First-principles data

RPBE ΔSCF on r²SCAN+rVV10 geometries predicts that a surface Mo atom (bonded to 10 Mo, and to In of the adsorbate; level with the adsorbate-free surface's top heavy atom; one of 3 alike) beside reacted InCl3 (split into In (on Mo) and 3 × Cl (on Mo)) on bare Mo(110) slab (at a coverage of 0.89/nm²) (remark: its lab check passed, but had no case like this; other products may be lower) has a core-level Mo 3d5/2 binding energy (from the Fermi level, calibrated to one measured line) of 227.57 eV and a core-level Mo 3d5/2 binding-energy shift (relative to the substrate's own line) of -0.33 eV.